Calculated properties

formula; symmetry; case; functional; remark; result; observed
Nb₆WZn; I4/mmm, no. 139; -; r2SCAN; -; "lattice constant a 4.625 Å; lattice constant c 12.97 Å"; -
CaRh₂GeP; I4mm, no. 107; -; r2SCAN; -; "lattice constant a 4.056 Å; lattice constant c 10.18 Å"; -
Rb₃AuI₂; I4/mmm, no. 139; -; HSE06; -; "lattice constant a 5.210 Å; lattice constant c 22.06 Å; density 3.922 g/cm³; mean distance to the nearest neighbour 3.644 Å; shortest distance between two atoms 3.612 Å"; -
NaGaBr₄ (sodium tetrabromogallate); Pnma, no. 62; -; HSE06; -; "lattice constant a 14.06 Å; lattice constant b 7.669 Å; lattice constant c 7.797 Å"; -
TiTaCo2Al4; Pmm2; -; PBEsol; -; "lattice constant a 2.886 Å; lattice constant b 4.316 Å; lattice constant c 8.933 Å; density 6.784 g/cm³; mean distance to the nearest neighbour 2.494 Å; mean distance from Al to its 12 nearest neighbours 2.747 Å"; -
ordered Cd₀.₆Zn₀.₄Te; Cm, no. 8; -; HSE06; -; "lattice constant a 15.01 Å; lattice constant b 4.511 Å; lattice constant c 11.08 Å; density 5.623 g/cm³; mean distance to the nearest neighbour 2.716 Å; β of the conventional cell 119.4 °"; -
MgCdZn3Te5; -; (010) film, about 9 Å thick (on the ordered crystal's own axes); PBEsol; -; "lattice constant a 10.81 Å; lattice constant b 14.55 Å; mean distance to the nearest neighbour 2.626 Å; height between the outermost atoms 7.248 Å"; -
C15 NbCo2; Fd-3m; As substituting for Co, 1 in 16; r2SCAN; -; "lattice constant a 6.699 Å; mean distance from the doped site to its 6 nearest neighbours 2.383 Å; change in volume per atom 1.119 %"; -
BaLaO; P4/nmm, no. 129; carbon substitutional on oxygen, 1-in-8 replacement; r2SCAN; -; "lattice constant a 4.255 Å; lattice constant c 13.71 Å; mean distance from the doped site to its 4 nearest neighbours 2.373 Å; change in volume per atom 2.482 %"; -
MgCdZn2Te4; P3m1; -; r2SCAN; -; "lattice constant a 4.444 Å; lattice constant c 14.73 Å"; -
CuSiO3; Pmma; Fe substituting for Cu, 1 in 8; r2SCAN+rVV10; not the ground state; "lattice constant a 8.668 Å; lattice constant b 2.836 Å; lattice constant c 4.614 Å; mean distance from the doped site to its 4 nearest neighbours 1.950 Å; change in volume per atom 1.236 %"; -
Bi4Sb2SeTe8; -; Ge substituting for Sb in a sheet, 1 in 4; PBEsol; -; "lattice constant a 4.278 Å; lattice constant b 11.27 Å; height between the outermost atoms 7.387 Å; mean distance from the doped site to its 6 nearest neighbours 2.965 Å; change in area per atom -0.906 %"; -
Sn3S2Se4; P-3m1; P substituting for S, 25% P; r2SCAN+D3(BJ); -; "lattice constant a 3.816 Å; lattice constant c 17.70 Å; mean distance from the doped site to its 3 nearest neighbours 2.496 Å; change in volume per atom -1.294 %"; -
Pd₉AgBi₂; P4/mmm, no. 123; gold substitutional on palladium (site 2 of 4), 1-in-18 replacement; r2SCAN; -; "lattice constant a 4.051 Å; lattice constant c 12.29 Å; mean distance from the doped site to its 12 nearest neighbours 2.927 Å; change in volume per atom 1.112 %"; -
MgNi2SbO6; R3; -; r2SCAN; -; "lattice constant a 5.064 Å; lattice constant c 13.78 Å"; -
TaTi₂Sn₂Se₁₀; P3m1, no. 156; -; r2SCAN+D3(BJ); -; "lattice constant a 3.654 Å; lattice constant c 30.79 Å"; -
AlB₂N₃; P6₃mc, no. 186; zinc substitutional on aluminum, with 25% zinc; r2SCAN; -; "lattice constant a 2.726 Å; lattice constant c 13.81 Å; mean distance from the doped site to its 4 nearest neighbours 1.941 Å; change in volume per atom 0.045 %"; -
Pb₂CoWO₆ (lead cobalt tungstate); C2/m, no. 12; gallium substitutional on cobalt, 1-in-4 replacement; r2SCAN; not the ground state; "lattice constant a 9.741 Å; lattice constant b 5.612 Å; lattice constant c 5.664 Å; mean distance from the doped site to its 6 nearest neighbours 2.008 Å; change in volume per atom -0.399 %"; -
GaAlCl4; P21/c; -; PBEsol; -; "lattice constant a 7.062 Å; lattice constant b 9.471 Å; lattice constant c 11.82 Å; density 2.497 g/cm³; mean distance to the nearest neighbour 2.298 Å; β of the conventional cell 126.7 °"; -
1T-titanium diselenide; P3̄m1, no. 164; carbon substitutional on selenium, 1-in-18 replacement; r2SCAN+D3(BJ); -; "lattice constant a 3.522 Å; lattice constant c 5.956 Å; mean distance from the doped site to its 3 nearest neighbours 1.955 Å; change in volume per atom -2.365 %"; -
6H-barium ruthenate; -; yttrium substitutional on barium (site 1 of 2), 1-in-6 replacement; r2SCAN; -; "lattice constant a 5.699 Å; lattice constant c 13.86 Å; change in volume per atom -1.571 %"; -
Bi2Sb4Te9; P3m1; Sn substituting for Sb (site 2 of 4), 1 in 12; r2SCAN+D3(BJ); -; "lattice constant a 4.311 Å; lattice constant c 31.20 Å; mean distance from the doped site to its 6 nearest neighbours 3.095 Å; change in volume per atom -0.314 %"; -
Sr₂PdIn₂Sn₄; I4/mmm, no. 139; lanthanum substitutional on strontium, 1-in-8 replacement; r2SCAN; -; "lattice constant a 7.077 Å; lattice constant c 9.758 Å; mean distance from the doped site to its 12 nearest neighbours 3.471 Å; change in volume per atom -0.586 %"; -
L12 Pd₃Sn; -; platinum substitutional on palladium, 1-in-24 replacement; r2SCAN; -; "lattice constant a 4.003 Å; mean distance from the doped site to its 12 nearest neighbours 2.833 Å; change in volume per atom 0.076 %"; -
Ti₂GaC; R3̄m, no. 166; -; r2SCAN; -; "lattice constant a 3.068 Å; lattice constant c 20.01 Å; density 5.421 g/cm³; mean distance to the nearest neighbour 2.286 Å; shortest distance between two atoms 2.109 Å"; -
cubic barium stannate; Pm3̄m, no. 221; -; r2SCAN; -; "lattice constant a 4.136 Å; density 7.138 g/cm³; mean distance to the nearest neighbour 2.239 Å; mean distance from Sn to its 6 nearest neighbours 2.068 Å"; a = 4.116 Å (cubic), density = 7.23 g/cm³ (calculated from lattice parameter)
CuSO₄ (copper sulfate); -; atomically thin sheet; PBEsol; -; "lattice constant a 4.776 Å; lattice constant b 6.738 Å; height between the outermost atoms 3.009 Å"; -
Cs2HgF4; I4/mmm; Rb substituting for Cs, 25% Rb; HSE06; -; "lattice constant a 4.672 Å; lattice constant c 14.40 Å; mean distance from the doped site to its 9 nearest neighbours 3.136 Å; change in volume per atom -1.872 %"; -
MgAl₂O₄ (magnesium aluminate); Cmcm, no. 63; cadmium substitutional on aluminum, 1-in-20 replacement; HSE06; -; "lattice constant a 2.795 Å; lattice constant b 9.233 Å; lattice constant c 9.396 Å; mean distance from the doped site to its 6 nearest neighbours 2.143 Å; change in volume per atom 2.055 %"; -
V₃Co; Pm3̄n, no. 223; niobium substitutional on cobalt, 1-in-8 replacement; r2SCAN; -; "lattice constant a 4.653 Å; mean distance from the doped site to its 12 nearest neighbours 2.668 Å; change in volume per atom 2.470 %"; -
WC-type tantalum nitride; -; chromium substitutional on tantalum, 1-in-18 replacement; r2SCAN; -; "lattice constant a 2.927 Å; lattice constant c 2.868 Å; mean distance from the doped site to its 6 nearest neighbours 2.197 Å; change in volume per atom -1.212 %"; -
MgScNi4; F-43m; -; r2SCAN; -; lattice constant a 6.786 Å; -